Computed values

[r2SCAN+U] NaTl₂FeO₆ (space group No. 14): formation energy = -1.06 eV per atom
[r2SCAN] CuCdFe4O8 (space group Cm): volume = 11.2 Å³ per atom